DFT results

PtCu₃Al₆ in P3m1, +2.4% biaxial strain in the (0001) plane; PBEsol+SOC; density of states within about 0.2 eV of the Fermi level: 0.277 states/eV per atom
Zn₃Ga₂Se₆ in R3, -1% biaxial strain in the (10-10) plane; HSE06; theoretical band gap: 2.25 eV
Cs₃NbO₄ in I-42m; HSE06; theoretical band gap: 4.56 eV
monostrontium ruthenate in P6₃mc; MACE-MPA-0 (machine-learned potential); lowest optical phonon at the zone centre (negative if imaginary): -146.4 cm⁻¹
Ti₅CrMn₆ in Immm, at 2.5 GPa; PBEsol; volume: 12.2 Å³ per atom
KCN5O2 in Cc, -1% biaxial strain in the (001) plane; PBEsol (remark: doubtful); electron effective mass: 5.51 electron masses
CrPt₃ in I4/mmm; SevenNet-l3i5 (machine-learned potential); formation energy: -0.27 eV per atom
La₂Ni₄CuSi₃ in P-4m2; vdW-DF3-opt2; density of states within about 0.2 eV of the Fermi level: 0.705 states/eV per atom